Computed values

Compound; Space group; System; Theory; Remark; Result
CaInFeF6; P312; -; r²SCANh; -; magnetic moment 0.56 Bohr magnetons per atom
GaScIn2N4; Cm; under biaxial strain of -2% in the (100) plane; PBEsol; -; "strain energy per atom 12.67 meV/atom; avg. in-plane stress (+ = tension) -9.154 GPa"
Cd4Hg2Se2TeS3; C2; at a pressure of 4 GPa; r2SCAN; without LO-TO splitting; highest phonon wavenumber at q = 0 (without LO–TO splitting) 300 1/cm
Zn3TeS2; I212121; -; PBEsol; doubtful; static relative permittivity 18.4
Au2ZnGeS3Te; Cm; -; HSE06; -; formation enthalpy -0.24 eV/atom
Ti3Mo5; Im-3m; -; HSE06; -; electronic density of states near the Fermi level (within about 0.2 eV) 1.192 states/eV per atom
Fr2NbSeBr5; I4mm; -; r²SCAN+D3(BJ)-ATM; doubtful; harmonic mean of the directional hole effective masses 1.755 mₑ
MoNi5; P4/mmm; -; PET-OMat-S (machine-learned potential); -; cell volume per atom 11.6 Å³/atom
RbZnSb; P-6m2; -; PBEsol; -; "wavenumber of the lowest-lying optical phonon at the Brillouin zone centre (negative if imaginary) 61.44 1/cm; average lattice thermal conductivity at 300 K 2.661 W/(m·K); phonon thermal conductivity κ_ph in the plane normal to c at 300 K 3.409 W/(m·K); κ_L along the c axis at 300 K 1.165 W/(m·K); mean phonon thermal conductivity κ_ph at 300 K, excluding phonon-isotope scattering 2.716 W/(m·K)"
Sc2Ag2AlGa; Amm2; -; HSE06; -; computed bandgap 0.00 eV
ordered In0.5Al1.5O3; R-3; -; PBEsol; without LO-TO splitting; highest phonon wavenumber at q = 0 (without LO–TO splitting) 707 1/cm
K6OTe2; Fm-3m; -; HSE06; -; "density 2.708 g/cm³; average nearest-neighbor distance ⟨d_NN⟩ 2.789 Å; unit cell dimension a 10.74 Å; average first-shell bond length around the K site 2.499 Å"